Relaxed structures from a DFT study of Si on Hf's site in HfZrO4 (Pc)

They can include metastable forms and reference structures, such as a clean host or a free molecule. Learned potentials proposed many of the starting structures, and made any amorphous part.

A periodic cell (Hf23O96SiZr24, charge -2), relaxed in HSE06:
144
Lattice="-5.2731 -10.1022 5.0861 -5.25 5.0511 -10.1482 5.2808 -5.0511 -10.1641" pbc="T T T"
Zr -0.142 -1.131 -17.826
O -1.382 -4.862 -16.486
O -1.381 0.21 -16.452
O -0.699 -2.182 -15.956
Hf -2.416 -6.205 -15.208
Hf 0.199 -3.858 -15.244
Hf -2.423 -1.167 -15.224
O -3.805 -5.202 -13.962
O -1.178 -4.861 -13.958
O -3.798 -0.161 -13.949
O -1.17 0.174 -13.945
O -4.516 -7.857 -13.581
O -1.909 -7.246 -13.434
O -4.551 -2.856 -13.426
O 0.706 -2.864 -13.44
O -1.922 -2.177 -13.419
Zr -2.8 -8.966 -12.724
Zr -5.419 -6.241 -12.694
Zr -0.156 -6.245 -12.689
Zr -2.784 -3.855 -12.679
Zr 2.472 -3.896 -12.694
Zr -0.14 -1.182 -12.693
Zr -2.782 1.21 -12.655
O 3.614 -5.13 -11.589
O -4.053 -10.272 -11.388
O -1.419 -9.923 -11.421
O -4.066 -5.224 -11.417
O 1.108 -5.189 -11.419
O -1.464 -4.885 -11.413
O -4.041 -0.209 -11.403
O -1.393 0.17 -11.418
O -3.379 -7.894 -10.934
O -0.73 -7.254 -10.872
O -5.968 -7.241 -10.898
O -3.352 -2.859 -10.868
O 1.965 -2.867 -10.867
O -5.979 -2.206 -10.876
O -0.715 -2.202 -10.901
O -3.278 2.078 -10.765
Hf 0.19 -8.923 -10.16
Hf -2.473 -6.245 -10.163
Hf -2.449 -1.171 -10.155
Hf -2.443 -11.28 -10.135
Hf -5.09 -8.925 -10.14
Hf 2.805 -6.224 -10.118
Hf -5.092 -3.882 -10.141
Hf 0.154 -3.874 -10.147
Hf -5.068 1.167 -10.108
O -3.815 -10.272 -8.875
O -1.186 -9.92 -8.891
O 1.355 -5.263 -8.896
O -3.832 -5.237 -8.887
O -6.46 -4.892 -8.871
O -1.221 -4.869 -8.888
O -3.815 -0.217 -8.867
O -6.444 0.13 -8.868
O -1.178 0.157 -8.899
O 3.893 -4.95 -8.797
O -7.164 -7.254 -8.366
O 3.377 -7.326 -8.371
O -1.925 -7.233 -8.353
O 0.722 -2.87 -8.366
O -1.914 -2.198 -8.366
O -1.914 -12.271 -8.293
O -4.541 -7.907 -8.35
O 0.707 -7.928 -8.348
O -4.552 -2.89 -8.336
O -7.174 -2.217 -8.33
O -4.56 2.146 -8.296
Zr -0.131 -11.277 -7.619
Zr -2.78 -8.915 -7.602
Zr 2.492 -8.929 -7.608
Zr -5.41 -6.227 -7.598
Zr -0.155 -6.231 -7.617
Zr -8.071 -3.934 -7.576
Zr -2.776 -3.874 -7.612
Zr 2.492 -3.905 -7.646
Zr -5.412 -1.21 -7.587
Zr -0.143 -1.193 -7.624
Zr -2.79 1.182 -7.611
O -8.993 -5.547 -6.512
O -1.399 0.181 -6.352
O -4.045 -10.284 -6.336
O 1.243 -10.265 -6.345
O -1.416 -9.887 -6.341
O -4.004 -5.249 -6.334
O 1.233 -5.231 -6.34
O -1.395 -4.863 -6.337
O -6.579 -4.805 -6.311
O -4.039 -0.182 -6.327
O -3.347 -7.907 -5.797
O 1.918 -7.897 -5.802
O -5.975 -7.249 -5.819
O -0.713 -7.243 -5.804
O 1.916 -2.857 -5.79
O -8.627 -2.832 -5.779
O -3.349 -2.849 -5.82
O -5.969 -2.172 -5.763
O -0.709 -2.199 -5.835
O -3.328 2.185 -5.771
O -0.584 -12.105 -5.68
Si 0.316 -13.491 -5.105
Hf -2.443 -11.28 -5.06
Hf -5.087 -8.924 -5.071
Hf 0.185 -8.924 -5.081
Hf -7.716 -6.221 -5.062
Hf -2.439 -6.224 -5.07
Hf -5.064 -3.877 -5.067
Hf -2.431 -1.178 -5.064
Hf 0.198 -3.85 -5.05
O -3.819 -10.272 -3.822
O -1.192 -9.901 -3.795
O -3.81 -5.221 -3.804
O -6.438 -4.889 -3.797
O -1.176 -4.892 -3.809
O -3.834 -0.2 -3.805
O -1.189 0.19 -3.834
O -9.019 -5.349 -3.702
O -4.548 -7.918 -3.276
O -1.928 -7.231 -3.268
O -4.558 -2.872 -3.253
O -1.899 -2.241 -3.336
O -1.941 -12.259 -3.241
O -7.141 -7.282 -3.226
O 0.708 -2.855 -3.235
Zr -2.786 -8.916 -2.535
Zr -5.421 -6.245 -2.513
Zr -0.155 -6.231 -2.529
Zr -2.777 -3.855 -2.524
Zr -0.154 -1.131 -2.432
O -4.051 -10.284 -1.292
O -1.427 -9.914 -1.252
O -1.425 -4.881 -1.25
O -4.057 -5.237 -1.248
O -3.361 -7.903 -0.739
O -5.981 -7.226 -0.683
O -3.372 -2.854 -0.735
O -0.69 -2.218 -0.684
Hf -2.465 -11.286 -0.002
Hf -5.092 -8.936 0.001
Hf -2.454 -6.248 0.024
O -3.839 -10.234 1.197
O -3.834 -5.233 1.274
O -4.564 -7.91 1.821

A periodic cell (Hf23O96SiZr24), relaxed in HSE06:
144
Lattice="-5.2731 -10.1022 5.0861 -5.25 5.0511 -10.1482 5.2808 -5.0511 -10.1641" pbc="T T T"
Zr -0.148 -1.232 -17.732
O -1.217 -4.704 -16.59
O -1.39 0.207 -16.474
O -0.669 -2.133 -15.892
Hf 0.162 -3.924 -15.245
Hf -2.427 -1.168 -15.217
Si -3.243 -6.891 -14.44
O -3.783 -5.39 -14.083
O -3.82 -0.182 -13.958
O -1.122 -4.774 -13.853
O -1.183 0.197 -13.938
O -4.419 -7.754 -13.563
O -1.982 -7.273 -13.492
O -4.513 -2.947 -13.436
O 0.756 -2.832 -13.419
O -1.922 -2.146 -13.395
Zr -0.142 -6.185 -12.712
Zr -2.71 -3.874 -12.728
Zr 2.469 -3.87 -12.687
Zr -0.139 -1.192 -12.68
Zr -2.778 1.175 -12.674
Zr -2.716 -9.069 -12.564
Zr -5.523 -6.16 -12.587
O -4.038 -5.218 -11.462
O -4.029 -10.285 -11.396
O -1.401 -9.993 -11.363
O 1.197 -5.232 -11.419
O -1.424 -4.891 -11.383
O 3.826 -4.89 -11.392
O -4.041 -0.184 -11.417
O -1.42 0.185 -11.39
O -0.762 -7.307 -10.97
O -3.378 -7.908 -10.918
O -5.991 -7.243 -10.867
O -3.313 -2.856 -10.913
O 1.925 -2.863 -10.876
O -5.974 -2.209 -10.936
O -0.704 -2.197 -10.877
O -3.364 2.228 -10.907
Hf -2.451 -11.349 -10.091
Hf -5.088 -8.932 -10.116
Hf 0.202 -8.914 -10.13
Hf 2.801 -6.276 -10.118
Hf -2.451 -6.242 -10.149
Hf 0.183 -3.866 -10.139
Hf -5.037 -3.833 -10.133
Hf -2.451 -1.186 -10.133
Hf -5.079 1.16 -10.14
O -3.818 -10.265 -8.873
O -1.184 -9.917 -8.863
O -3.814 -5.23 -8.9
O 1.457 -5.207 -8.889
O -1.179 -4.883 -8.886
O 4.093 -4.865 -8.856
O -3.801 -0.14 -8.892
O -6.471 0.165 -8.939
O -1.173 0.178 -8.866
O -6.432 -4.85 -8.842
O -4.552 -7.905 -8.35
O 0.743 -7.862 -8.423
O -1.911 -7.249 -8.38
O -4.479 -2.821 -8.419
O -7.171 -2.195 -8.432
O -4.535 2.199 -8.358
O -1.908 -12.307 -8.337
O -7.183 -7.238 -8.328
O 3.347 -7.232 -8.319
O 0.732 -2.854 -8.346
O -1.887 -2.182 -8.341
Zr -0.136 -11.263 -7.604
Zr -2.781 -8.914 -7.596
Zr -5.423 -6.239 -7.585
Zr -0.138 -6.233 -7.627
Zr -2.785 -3.851 -7.609
Zr 2.474 -3.869 -7.592
Zr -7.967 -3.796 -7.56
Zr -0.135 -1.173 -7.591
Zr -2.773 1.16 -7.589
Zr 2.508 -8.982 -7.544
Zr -5.46 -1.175 -7.546
O 1.065 -10.098 -6.469
O -1.408 -4.875 -6.35
O -4.064 -10.285 -6.318
O -1.482 -9.941 -6.309
O -9.33 -5.151 -6.301
O -4.06 -5.222 -6.347
O 1.222 -5.223 -6.343
O -6.727 -4.919 -6.291
O -3.976 -0.236 -6.321
O -1.382 0.19 -6.314
O -5.937 -2.359 -6.02
O -0.737 -7.259 -5.852
O -0.723 -12.31 -5.797
O -3.37 -7.891 -5.81
O 1.92 -7.875 -5.785
O -5.996 -7.256 -5.775
O -3.296 -2.894 -5.77
O 1.916 -2.846 -5.798
O -0.703 -2.193 -5.801
O -3.362 2.181 -5.809
O -8.633 -2.686 -5.645
Hf 0.075 -14.042 -5.108
Hf -2.467 -11.289 -5.059
Hf -5.095 -8.933 -5.065
Hf 0.157 -8.897 -5.115
Hf -2.464 -6.21 -5.088
Hf 0.173 -3.876 -5.078
Hf -5.102 -3.849 -5.079
Hf -2.437 -1.184 -5.069
Hf -7.733 -6.246 -5.025
O -3.815 -10.28 -3.779
O -1.194 -9.915 -3.783
O -9.104 -5.183 -3.762
O -3.82 -5.249 -3.799
O -1.19 -4.887 -3.83
O -3.818 -0.174 -3.802
O -1.172 0.166 -3.776
O -6.453 -4.877 -3.75
O -1.887 -12.31 -3.262
O -4.555 -7.927 -3.267
O -1.906 -7.249 -3.309
O 0.712 -2.854 -3.288
O -4.585 -2.837 -3.303
O -1.914 -2.184 -3.253
O -7.19 -7.233 -3.236
Zr -0.142 -6.262 -2.556
Zr -2.802 -3.865 -2.558
Zr -2.801 -8.889 -2.517
Zr -5.398 -6.263 -2.508
Zr -0.146 -1.198 -2.508
O -4.058 -5.209 -1.27
O -1.41 -4.865 -1.313
O -4.045 -10.28 -1.215
O -1.444 -9.919 -1.226
O -3.361 -2.85 -0.754
O -3.374 -7.881 -0.747
O -5.979 -7.264 -0.682
O -0.719 -2.182 -0.697
Hf -2.452 -6.195 -0.028
Hf -2.487 -11.274 0.062
Hf -5.07 -8.923 0.061
O -3.826 -5.238 1.244
O -3.79 -10.243 1.327
O -4.529 -7.916 1.88

A periodic cell (Hf23O96SiZr24, charge -1, net moment 1 μB), relaxed in HSE06:
144
Lattice="-5.2731 -10.1022 5.0861 -5.25 5.0511 -10.1482 5.2808 -5.0511 -10.1641" pbc="T T T"
Zr -0.13 -1.178 -17.738
O -1.223 -4.712 -16.597
O -1.38 0.196 -16.486
O -0.676 -2.149 -15.889
Hf 0.167 -3.92 -15.254
Hf -2.414 -1.176 -15.22
Si -3.215 -6.871 -14.463
O -3.759 -5.362 -14.109
O -3.818 -0.183 -13.961
O -1.113 -4.759 -13.855
O -1.183 0.198 -13.949
O -4.421 -7.708 -13.615
O -1.967 -7.238 -13.498
O -4.512 -2.942 -13.439
O 0.751 -2.836 -13.408
O -1.922 -2.14 -13.391
Zr -0.151 -6.194 -12.721
Zr -2.704 -3.876 -12.74
Zr 2.466 -3.867 -12.699
Zr -0.133 -1.181 -12.685
Zr -2.774 1.177 -12.679
Zr -5.526 -6.167 -12.59
Zr -2.84 -9.038 -12.536
O -4.031 -5.226 -11.472
O -1.366 -9.983 -11.367
O 1.2 -5.231 -11.425
O -1.419 -4.878 -11.387
O 3.83 -4.889 -11.406
O -4.038 -0.181 -11.417
O -1.42 0.185 -11.396
O -3.976 -10.449 -11.296
O -0.747 -7.277 -10.943
O -5.994 -7.239 -10.87
O -3.312 -2.857 -10.916
O 1.929 -2.864 -10.874
O -5.968 -2.206 -10.938
O -0.7 -2.191 -10.873
O -3.364 2.23 -10.91
O -3.375 -7.911 -10.849
Hf 0.192 -8.928 -10.157
Hf 0.184 -3.868 -10.151
Hf -2.432 -11.337 -10.109
Hf -5.064 -8.956 -10.149
Hf 2.799 -6.273 -10.127
Hf -2.439 -6.231 -10.143
Hf -5.034 -3.835 -10.142
Hf -2.449 -1.185 -10.137
Hf -5.069 1.173 -10.129
O -1.185 -9.912 -8.862
O -3.815 -5.227 -8.905
O 1.449 -5.211 -8.895
O -6.432 -4.85 -8.858
O -1.179 -4.879 -8.888
O 4.064 -4.835 -8.875
O -3.8 -0.143 -8.894
O -6.475 0.17 -8.947
O -1.171 0.171 -8.873
O -3.813 -10.268 -8.841
O 0.738 -7.866 -8.428
O -1.916 -7.236 -8.362
O -4.481 -2.824 -8.425
O -7.171 -2.191 -8.439
O -1.904 -12.306 -8.325
O -4.563 -7.912 -8.344
O -7.193 -7.233 -8.333
O 3.351 -7.218 -8.327
O 0.732 -2.859 -8.35
O -1.89 -2.184 -8.342
O -4.542 2.189 -8.333
Zr -0.139 -11.263 -7.61
Zr 2.512 -8.972 -7.559
Zr -2.789 -8.91 -7.596
Zr -5.425 -6.247 -7.596
Zr -0.134 -6.24 -7.633
Zr -2.789 -3.851 -7.608
Zr 2.472 -3.871 -7.604
Zr -7.969 -3.797 -7.576
Zr -5.463 -1.174 -7.551
Zr -0.135 -1.174 -7.597
Zr -2.779 1.166 -7.58
O 1.065 -10.092 -6.485
O -4.062 -5.227 -6.352
O -1.405 -4.875 -6.354
O -4.066 -10.283 -6.304
O -1.482 -9.935 -6.31
O 1.229 -5.225 -6.349
O -9.329 -5.137 -6.322
O -6.73 -4.919 -6.317
O -3.979 -0.257 -6.326
O -1.376 0.173 -6.324
O -5.927 -2.363 -6.025
O -0.723 -12.303 -5.803
O -3.366 -7.891 -5.802
O 1.919 -7.874 -5.793
O -5.997 -7.261 -5.79
O -0.731 -7.254 -5.847
O -3.29 -2.903 -5.769
O 1.92 -2.851 -5.802
O -0.699 -2.198 -5.804
O -3.323 2.12 -5.767
O -8.617 -2.677 -5.667
Hf 0.076 -14.038 -5.119
Hf -2.467 -11.284 -5.063
Hf -5.097 -8.924 -5.059
Hf 0.164 -8.9 -5.12
Hf -2.461 -6.209 -5.092
Hf -5.114 -3.862 -5.078
Hf 0.178 -3.88 -5.085
Hf -2.44 -1.187 -5.076
Hf -7.732 -6.229 -5.025
O -3.812 -10.279 -3.777
O -1.189 -9.915 -3.788
O -9.159 -5.235 -3.793
O -3.816 -5.245 -3.808
O -6.46 -4.914 -3.799
O -1.186 -4.886 -3.835
O -3.819 -0.186 -3.804
O -1.172 0.164 -3.787
O -1.896 -12.3 -3.259
O -4.556 -7.921 -3.265
O -1.904 -7.243 -3.307
O 0.71 -2.856 -3.292
O -4.586 -2.848 -3.302
O -1.912 -2.184 -3.256
O -7.195 -7.247 -3.246
Zr -0.136 -6.257 -2.558
Zr -2.798 -3.866 -2.564
Zr -2.804 -8.882 -2.522
Zr -5.423 -6.234 -2.52
Zr -0.145 -1.195 -2.517
O -4.038 -5.221 -1.283
O -1.401 -4.861 -1.318
O -4.041 -10.284 -1.223
O -1.439 -9.913 -1.235
O -3.358 -2.854 -0.761
O -3.362 -7.892 -0.74
O -5.974 -7.277 -0.701
O -0.715 -2.176 -0.701
Hf -2.481 -11.275 0.05
Hf -5.071 -8.925 0.049
Hf -2.45 -6.191 -0.038
O -3.827 -5.236 1.23
O -3.792 -10.246 1.316
O -4.532 -7.915 1.867

A periodic cell (Hf23O96SiZr24), relaxed in HSE06:
144
Lattice="-5.2731 -10.1022 5.0861 -5.25 5.0511 -10.1482 5.2808 -5.0511 -10.1641" pbc="T T T"
Zr -0.104 -1.099 -17.869
O -1.37 0.205 -16.588
O -1.418 -4.874 -16.486
O -0.699 -2.181 -16.02
Hf -2.414 -1.162 -15.269
Hf -2.457 -6.249 -15.201
Hf 0.171 -3.855 -15.248
Si -4.946 -8.596 -14.784
O -1.205 -4.889 -13.979
O -3.802 -0.185 -13.973
O -1.168 0.172 -14.02
O -3.827 -5.228 -13.935
O 0.703 -2.865 -13.457
O -1.915 -2.188 -13.468
O -1.937 -7.222 -13.396
O -4.554 -2.874 -13.425
O -4.573 -7.872 -13.323
Zr -2.709 -8.925 -12.659
Zr -0.146 -6.235 -12.694
Zr 2.481 -3.896 -12.717
Zr -2.771 -3.847 -12.676
Zr -0.138 -1.182 -12.713
Zr -2.785 1.19 -12.694
Zr -5.432 -6.138 -12.623
O 3.712 -5.046 -11.605
O -4.008 -10.291 -11.457
O -1.394 0.173 -11.454
O -1.391 -9.925 -11.387
O -4.046 -5.212 -11.379
O 1.16 -5.216 -11.423
O -1.43 -4.873 -11.412
O -4.038 -0.195 -11.424
O -3.326 -7.909 -10.869
O -0.714 -7.257 -10.883
O 1.928 -2.867 -10.896
O -3.356 -2.841 -10.883
O -0.723 -2.199 -10.916
O -5.958 -7.218 -10.831
O -5.978 -2.185 -10.838
O -3.301 2.126 -10.838
Hf -5.049 -8.916 -10.163
Hf 2.827 -6.205 -10.213
Hf 0.177 -3.864 -10.16
Hf -2.453 -1.161 -10.166
Hf -5.068 1.173 -10.155
Hf -2.429 -11.305 -10.131
Hf 0.198 -8.922 -10.145
Hf -2.436 -6.233 -10.132
Hf -5.083 -3.856 -10.105
O 4.288 -4.648 -9.111
O -3.8 -10.275 -8.905
O -1.154 -9.94 -8.857
O -3.804 -5.219 -8.863
O 1.511 -5.186 -8.905
O -6.461 -4.88 -8.853
O -1.158 -4.892 -8.881
O -3.834 -0.176 -8.882
O -6.46 0.203 -8.862
O -1.203 0.191 -8.918
O 0.752 -7.9 -8.361
O 3.373 -7.127 -8.368
O 0.712 -2.848 -8.373
O -1.924 -2.191 -8.382
O -4.539 2.242 -8.375
O -1.897 -12.284 -8.295
O -4.532 -7.932 -8.339
O -1.902 -7.257 -8.344
O -7.182 -7.236 -8.338
O -4.562 -2.867 -8.323
O -7.224 -2.189 -8.285
Zr -0.111 -11.311 -7.601
Zr -2.761 -8.948 -7.59
Zr 2.517 -8.87 -7.617
Zr -5.406 -6.246 -7.598
Zr -0.135 -6.238 -7.604
Zr -2.775 -3.858 -7.592
Zr 2.475 -3.819 -7.616
Zr -5.45 -1.19 -7.59
Zr -0.165 -1.172 -7.637
Zr -2.796 1.199 -7.62
Zr -8.106 -3.94 -7.542
O -4.042 -10.293 -6.36
O -9.167 -5.427 -6.441
O -1.417 0.181 -6.379
O 1.238 -10.328 -6.318
O -1.387 -10.057 -6.309
O -4.028 -5.252 -6.322
O 1.226 -5.223 -6.349
O -1.409 -4.885 -6.333
O -6.639 -4.848 -6.308
O -4.074 -0.169 -6.344
O -0.731 -2.211 -5.854
O -3.334 -7.933 -5.798
O 1.913 -7.908 -5.821
O -0.726 -7.29 -5.828
O -5.984 -7.241 -5.8
O 1.915 -2.86 -5.799
O -3.386 -2.845 -5.821
O -6.061 -2.221 -5.779
O -3.338 2.179 -5.779
O -0.642 -12.511 -5.503
O -8.794 -3.008 -5.545
Hf -5.086 -8.938 -5.1
Hf 0.189 -8.941 -5.066
Hf -7.741 -6.211 -5.091
Hf -2.451 -6.238 -5.069
Hf -5.084 -3.889 -5.064
Hf 0.175 -3.864 -5.06
Hf -2.452 -1.174 -5.086
Hf -2.436 -11.355 -5.021
O -9.126 -5.024 -3.903
O -1.197 0.175 -3.875
O -3.836 -10.286 -3.837
O -1.207 -9.89 -3.791
O -3.823 -5.232 -3.799
O -6.455 -4.876 -3.779
O -1.186 -4.902 -3.811
O -3.845 -0.197 -3.818
O -4.579 -7.928 -3.279
O -1.936 -7.236 -3.263
O -4.578 -2.876 -3.263
O 0.705 -2.872 -3.274
O -1.923 -2.235 -3.347
O -7.23 -7.188 -3.225
O -1.967 -12.199 -3.149
Zr -2.811 -8.917 -2.546
Zr -5.417 -6.245 -2.518
Zr -0.159 -6.242 -2.528
Zr -2.78 -3.863 -2.532
Zr -0.163 -1.155 -2.509
O -4.058 -10.285 -1.286
O -1.427 -4.883 -1.255
O -1.428 -9.891 -1.237
O -4.055 -5.229 -1.238
O -3.367 -7.895 -0.739
O -5.984 -7.246 -0.703
O -3.359 -2.834 -0.741
O -0.719 -2.225 -0.735
Hf -2.458 -11.28 0.016
Hf -5.09 -8.941 -0.009
Hf -2.469 -6.24 0.029
O -3.836 -10.248 1.221
O -3.831 -5.223 1.305
O -4.567 -7.937 1.841

A periodic cell (Hf23O96SiZr24, charge -1, net moment 1 μB), relaxed in HSE06:
144
Lattice="-5.2731 -10.1022 5.0861 -5.25 5.0511 -10.1482 5.2808 -5.0511 -10.1641" pbc="T T T"
Zr -0.139 -1.118 -17.833
O -1.381 -4.855 -16.486
O -1.377 0.206 -16.474
O -0.696 -2.18 -15.963
Hf -2.397 -6.184 -15.201
Hf 0.203 -3.851 -15.241
Hf -2.419 -1.172 -15.231
Si -4.861 -8.348 -15.135
O -1.183 -4.871 -13.963
O -3.802 -0.175 -13.954
O -1.171 0.171 -13.956
O -3.813 -5.217 -13.947
O -4.557 -7.867 -13.55
O -1.923 -7.244 -13.427
O -4.554 -2.865 -13.422
O 0.712 -2.863 -13.439
O -1.919 -2.183 -13.425
Zr -2.76 -8.97 -12.696
Zr -5.436 -6.195 -12.657
Zr -0.148 -6.247 -12.684
Zr -2.783 -3.85 -12.671
Zr 2.489 -3.9 -12.695
Zr -0.14 -1.187 -12.691
Zr -2.785 1.199 -12.667
O 3.714 -5.035 -11.55
O -4.04 -10.277 -11.394
O -1.409 -9.927 -11.412
O -4.061 -5.217 -11.401
O 1.154 -5.206 -11.421
O -1.445 -4.885 -11.414
O -4.041 -0.2 -11.406
O -1.398 0.174 -11.42
O -3.376 -7.89 -10.937
O -0.727 -7.256 -10.875
O -5.966 -7.239 -10.881
O -3.353 -2.854 -10.869
O 1.95 -2.866 -10.87
O -5.981 -2.203 -10.864
O -0.718 -2.205 -10.899
O -3.302 2.119 -10.807
Hf 0.199 -8.919 -10.154
Hf -2.465 -6.242 -10.154
Hf 0.164 -3.879 -10.151
Hf -2.449 -1.169 -10.152
Hf -2.441 -11.288 -10.13
Hf -5.079 -8.929 -10.139
Hf 2.831 -6.201 -10.144
Hf -5.088 -3.871 -10.125
Hf -5.072 1.173 -10.12
O -3.808 -10.271 -8.874
O -1.178 -9.927 -8.884
O 1.381 -5.261 -8.898
O -3.828 -5.234 -8.878
O -6.465 -4.887 -8.869
O -1.211 -4.875 -8.887
O -3.821 -0.202 -8.871
O -6.452 0.147 -8.868
O -1.185 0.163 -8.898
O 3.952 -4.895 -8.847
O 3.365 -7.281 -8.364
O -7.174 -7.244 -8.351
O -1.922 -7.245 -8.356
O 0.722 -2.871 -8.37
O -1.919 -2.197 -8.363
O -1.906 -12.278 -8.298
O -4.537 -7.916 -8.345
O 0.71 -7.936 -8.338
O -4.556 -2.883 -8.331
O -7.192 -2.206 -8.311
O -4.557 2.172 -8.319
Zr 2.497 -3.904 -7.652
Zr -0.125 -11.283 -7.632
Zr -2.772 -8.925 -7.59
Zr 2.495 -8.913 -7.612
Zr -5.41 -6.239 -7.595
Zr -0.151 -6.234 -7.618
Zr -8.067 -3.948 -7.599
Zr -2.777 -3.874 -7.605
Zr -5.419 -1.2 -7.59
Zr -0.15 -1.197 -7.622
Zr -2.79 1.189 -7.614
O -9.104 -5.431 -6.455
O -1.404 0.179 -6.355
O -4.048 -10.287 -6.332
O 1.241 -10.302 -6.331
O -1.405 -9.962 -6.331
O -4.016 -5.25 -6.328
O 1.236 -5.242 -6.344
O -1.398 -4.877 -6.337
O -6.614 -4.823 -6.314
O -4.046 -0.182 -6.329
O -3.343 -7.918 -5.793
O 1.92 -7.914 -5.797
O -0.722 -7.266 -5.813
O -5.981 -7.244 -5.81
O -3.361 -2.853 -5.814
O 1.918 -2.867 -5.796
O -6.001 -2.187 -5.771
O -0.717 -2.208 -5.833
O -3.329 2.183 -5.775
O -0.617 -12.258 -5.675
O -8.672 -2.873 -5.711
Hf -5.095 -8.923 -5.075
Hf 0.189 -8.929 -5.076
Hf -7.741 -6.207 -5.069
Hf -2.443 -6.229 -5.066
Hf -5.072 -3.882 -5.065
Hf 0.197 -3.863 -5.058
Hf -2.441 -1.179 -5.07
Hf -2.466 -11.296 -5.041
O -3.828 -10.276 -3.819
O -1.197 -9.904 -3.796
O -3.815 -5.225 -3.8
O -6.442 -4.886 -3.793
O -1.18 -4.893 -3.81
O -3.834 -0.197 -3.804
O -1.192 0.18 -3.84
O -9.038 -5.28 -3.729
O -4.556 -7.923 -3.272
O -1.93 -7.234 -3.264
O -4.568 -2.875 -3.255
O 0.708 -2.864 -3.253
O -1.917 -2.227 -3.321
O -1.946 -12.247 -3.221
O -7.163 -7.26 -3.234
Zr -2.797 -8.913 -2.534
Zr -5.419 -6.248 -2.516
Zr -0.156 -6.231 -2.527
Zr -2.779 -3.856 -2.519
Zr -0.156 -1.145 -2.464
O -4.054 -10.289 -1.287
O -1.427 -9.916 -1.252
O -1.425 -4.884 -1.252
O -4.055 -5.238 -1.244
O -3.361 -7.909 -0.731
O -5.98 -7.233 -0.686
O -3.369 -2.848 -0.728
O -0.712 -2.221 -0.707
Hf -2.468 -11.299 -0.002
Hf -5.096 -8.942 -0.002
Hf -2.458 -6.245 0.024
O -3.839 -10.256 1.206
O -3.839 -5.24 1.284
O -4.564 -7.931 1.835
